{"formula": "Ga4SbAs3", "sg": "P-43m", "xc": "r2SCAN+rVV10 and r2SCAN", "average high-frequency dielectric constant ε_∞": 12.97}
{"formula": "Li5NCl2", "sg": "R-3m, #166", "case": "hole transport", "xc": "HSE06 + SOC", "thermopower S with 1e+18 carriers/cm³ at room temperature [μV K⁻¹]": 628, "thermopower S with 1e+19 carriers/cm³ at room temperature [μV K⁻¹]": 430, "thermopower S with 1e+20 carriers/cm³ at room temperature [μV K⁻¹]": 232, "thermopower S with 1e+21 carriers/cm³ at room temperature [μV K⁻¹]": 56}
{"formula": "Ni2Hf3Si3", "sg": "Cmcm, #63", "xc": "r2SCAN meta-GGA", "rms displacement u_rms of Hf along [100] at T = 298 K [Å]": 0.062, "rms displacement of Hf along the b axis at 298 K [Å]": 0.060, "r.m.s. amplitude of thermal vibration of Hf along the c-axis at T = 298 K [Å]": 0.056, "rms displacement u_rms of Ni along [100] at T = 298 K [Å]": 0.068, "rms displacement of Ni along the b axis at 298 K [Å]": 0.066, "r.m.s. amplitude of thermal vibration of Ni along the c-axis at T = 298 K [Å]": 0.085}
{"formula": "Ge8Te7Se", "sg": "R3m, #160", "xc": "r2SCAN+rVV10", "mean on-site force constant Φ_ii of Ge [N/m]": 65, "mean on-site force constant Φ_ii of Te [N/m]": 81, "mean on-site force constant Φ_ii of Se [N/m]": 72}
{"formula": "Ba2Cu7(AsO4)6", "sg": "P-1", "case": "at 600 K", "xc": "r2SCAN meta-GGA", "phonon frequency below which 50% of the heat is carried for a grain size of 100 nm [cm-1]": 41, "phonon frequency below which 90% of the heat is carried for a grain size of 100 nm [cm-1]": 186}
{"formula": "Sb6O5F8", "sg": "P1", "xc": "r2SCAN and r2SCAN+rVV10", "remark": "signs depend on the cell's orientation", "ionic contribution to the clamped EO tensor element r51 [pm/V]": -9.68, "ionic contribution to the clamped EO tensor element r33 [pm/V]": -5.18, "ionic contribution to the clamped EO tensor element r11 [pm/V]": -5.04, "ionic contribution to the clamped EO tensor element r42 [pm/V]": -2.05, "ionic contribution to the clamped EO tensor element r61 [pm/V]": -2.55, "ionic contribution to the clamped EO tensor element r23 [pm/V]": -1.81}
{"formula": "MgBa2SeO6", "sg": "Fm-3m, #225", "case": "at 600 K", "xc": "r2SCAN meta-GGA", "3rd-order/2nd-order force ratio in percent for thermal displacements with classical statistics": 19, "four-phonon share of heat-carrying phonon scattering in per cent": 15, "wave-like tunneling share of κ_L in percent": 10}
{"formula": "copper thiophosphate", "sg": "I-42m, #121", "xc": "r2SCAN meta-GGA", "average vibrational frequency of the copper atoms [cm-1]": 119, "average vibrational frequency of the phosphorus atoms [cm-1]": 361, "average vibrational frequency of the sulfur atoms [cm-1]": 277}
{"formula": "Al4Sr", "sg": "I4/mmm, #139", "xc": "r2SCAN meta-GGA", "r.m.s. amplitude of thermal vibration of Sr along the c-axis at T = 298 K [Å]": 0.110, "√⟨u_⊥c²⟩ of Sr at 298 K [Å]": 0.096, "r.m.s. amplitude of thermal vibration of Al along the c-axis at T = 298 K [Å]": 0.092, "√⟨u_⊥c²⟩ of Al at 298 K [Å]": 0.109}
{"formula": "AlPd", "sg": "P2_13, #198", "case": "electrons in the conduction band", "xc": "r2SCAN + SOC", "remark": "The undoped crystal's own electrons and holes change the coefficient by 10 μV/K or more up to 10²¹ per cm³ at 300 K, up to 10²¹ at 600 K and up to 10²¹ at 900 K, and the second set's often at heavier doping and lower temperature too. Those values, of which some even have their sign reversed, hang on the overlap, and on giving electrons and holes the same relaxation time. HSE06 gives these bands no gap", "thermopower S with 1e+18 carriers/cm³ at 600 K [μV K⁻¹]": 25, "thermopower S with 1e+19 carriers/cm³ at 600 K [μV K⁻¹]": 25, "thermopower S with 1e+20 carriers/cm³ at 600 K [μV K⁻¹]": 25, "thermopower S with 1e+21 carriers/cm³ at 600 K [μV K⁻¹]": 22}
{"formula": "MnRb3O3", "sg": "P2_1/c, #14", "xc": "r2SCAN+U", "rms displacement u_rms of O along [100] at T = 298 K [Å]": 0.129, "rms displacement of O along the b axis at 298 K [Å]": 0.118, "r.m.s. amplitude of thermal vibration of O along the c-axis at T = 298 K [Å]": 0.125}
{"formula": "PdGeSe3", "sg": "C2/m, #12", "xc": "r2SCAN+rVV10", "cell volume per atom [Å³ per atom]": 24.4}